Calculated properties

According to r²SCAN, PtNi₃LaB (P6/mmm, No. 191) has a D(E_F) of 0.39 per eV per atom.